Simulation summary

We ran r2SCAN on cubic AlTaTiW(110) surface (F$\bar{4}$3m) (9.0 Å film) and found that its work function is 4.7 eV.
When the (11-20) surface of LaPdAuAg (R3m) (4.6 Å film) is calculated with PBEsol (remark: doubtful), the work function is 4.2 eV.